Simulation summary

* Y2TeSe2 in Immm, no. 71, temperature: 300, bands: hse06, doping: 19: Boltzmann transport with scattering in proportion to the density of states (r2SCAN's bands fitted to HSE06's, with spin-orbit coupling) Seebeck coefficient with 10¹⁹ electrons per cm³ at 300 K, with scattering in proportion to the density of states -151 μV/K, Seebeck coefficient with 10¹⁹ holes per cm³ at 300 K, with scattering in proportion to the density of states 126 μV/K